{"compound": "LaTa2Ru3", "space_group": "P4/mmm", "system": "(110) surface, 6.6 Å film", "method": "HSE06", "density of states within about 0.2 eV of the Fermi level [states/eV per atom]": 0.814}
{"compound": "HfZr4Zn", "space_group": "P4/mmm", "system": "(110) surface, 4.4 Å film", "method": "BEEF-vdW", "density of states within about 0.2 eV of the Fermi level [states/eV per atom]": 1.366}
{"compound": "YAgSi", "space_group": "Pnma", "system": "(001) surface, 11.9 Å film", "method": "r²SCAN", "density of states within about 0.2 eV of the Fermi level [states/eV per atom]": 0.335}
{"compound": "Ir4PtAl5", "space_group": "P4/mmm", "system": "(110) surface, 6.2 Å film", "method": "HSE06", "density of states within about 0.2 eV of the Fermi level [states/eV per atom]": 0.387}
{"compound": "In2Au2Sn", "space_group": "P-3m1", "system": "(10-11) surface, 10.1 Å film", "method": "rev-vdW-DF2", "density of states within about 0.2 eV of the Fermi level [states/eV per atom]": 0.445}
{"compound": "monoclinic CrFeSb₄", "space_group": "P2/m", "method": "PBEsol+SOC", "density of states within about 0.2 eV of the Fermi level [states/eV per atom]": 0.562, "largest spin moment on one atom [μB]": 2.881, "largest orbital moment on one atom, in size [μB]": 0.026}
{"compound": "BaMgGa₃", "system": "(100)-oriented film, ca. 14 Å thick, outermost gallium exchanged for aluminum", "method": "PBEsol", "density of states within about 0.2 eV of the Fermi level [states/eV per atom]": 0.469}
{"compound": "monoclinic Fe₂Pt₄Pd₃", "space_group": "C2/m", "system": "(001)-oriented surface, 15.4 Å slab", "method": "r²SCAN", "density of states within about 0.2 eV of the Fermi level [states/eV per atom]": 0.795, "spin polarisation near the Fermi level [%]": -36.00, "largest spin moment on one atom [μB]": 3.461}
{"compound": "tetragonal W₂Rh₃Zn", "space_group": "P4/mmm", "system": "(110)-oriented surface, 7.8 Å slab", "method": "PBEsol", "density of states within about 0.2 eV of the Fermi level [states/eV per atom]": 0.884}
{"compound": "tetragonal Y₃Ag₂In", "space_group": "P4/mmm", "method": "HSE06", "density of states within about 0.2 eV of the Fermi level [states/eV per atom]": 0.542}
{"compound": "monoclinic WIrRh", "space_group": "P2₁/m", "system": "(010)-oriented surface, 6.5 Å slab", "method": "mBEEF", "density of states within about 0.2 eV of the Fermi level [states/eV per atom]": 1.155}
{"compound": "RuB₂", "system": "(110)-oriented film, ca. 7 Å thick, outermost boron exchanged for phosphorus", "method": "r²SCAN", "density of states within about 0.2 eV of the Fermi level [states/eV per atom]": 0.423}
{"compound": "rhombohedral YScAsTe", "space_group": "R3m", "system": "(112̄0)-oriented surface, 10.0 Å slab", "method": "PBEsol", "density of states within about 0.2 eV of the Fermi level [states/eV per atom]": 0.407}
{"compound": "orthorhombic TaWMo₂", "space_group": "Imm2", "system": "(010)-oriented surface, 9.0 Å slab", "method": "LDA (VWN)", "density of states within about 0.2 eV of the Fermi level [states/eV per atom]": 0.704}
{"compound": "tetragonal MgHf₂Zr", "space_group": "P4mm", "system": "(110)-oriented surface, 4.4 Å slab", "method": "rev-vdW-DF2", "density of states within about 0.2 eV of the Fermi level [states/eV per atom]": 1.183}
{"compound": "rhombohedral Sc₄RhCu₂Ga", "space_group": "R3̄m", "system": "(101̄0)-oriented surface, 6.6 Å slab", "method": "HSE06", "density of states within about 0.2 eV of the Fermi level [states/eV per atom]": 0.472}
{"compound": "hexagonal Zr₂V₃Pt", "space_group": "P6₃/mmc", "system": "(101̄0)-oriented surface, 13.2 Å slab", "method": "HSEsol", "density of states within about 0.2 eV of the Fermi level [states/eV per atom]": 0.711}
{"compound": "orthorhombic Sr₃MgIn", "space_group": "Cmcm", "system": "(001)-oriented surface, 5.8 Å slab", "method": "HSE06", "density of states within about 0.2 eV of the Fermi level [states/eV per atom]": 0.646}
{"compound": "tetragonal Nb₂Ni", "space_group": "I4/mcm", "system": "(100)-oriented surface, 6.2 Å slab", "method": "PBEsol", "density of states within about 0.2 eV of the Fermi level [states/eV per atom]": 1.473}
{"compound": "orthorhombic Hf₃CuC", "space_group": "Cmcm", "system": "(110)-oriented surface, 12.6 Å slab", "method": "BEEF-vdW", "density of states within about 0.2 eV of the Fermi level [states/eV per atom]": 0.649}
{"compound": "hexagonal MgSc₂B₆", "space_group": "P6/mmm", "system": "(101̄0)-oriented surface, 18.6 Å slab", "method": "r²SCAN", "density of states within about 0.2 eV of the Fermi level [states/eV per atom]": 0.202}
{"compound": "CrCo5", "space_group": "C2/m", "system": "(100) surface, 7.3 Å film", "method": "r²SCAN", "density of states within about 0.2 eV of the Fermi level [states/eV per atom]": 1.035, "spin polarisation near the Fermi level [%]": -40.40, "largest spin moment on one atom [μB]": 1.883}
{"compound": "tetragonal La₃ZnIn₂", "space_group": "P4/mmm", "system": "(110)-oriented surface, 10.6 Å slab", "method": "PBEsol", "density of states within about 0.2 eV of the Fermi level [states/eV per atom]": 0.838}
{"compound": "cubic ZrMnRh₂", "space_group": "Fm3̄m", "system": "(110)-oriented surface, 8.9 Å slab", "method": "HSE06", "density of states within about 0.2 eV of the Fermi level [states/eV per atom]": 0.355, "spin polarisation near the Fermi level [%]": -18.68, "largest spin moment on one atom [μB]": 4.430}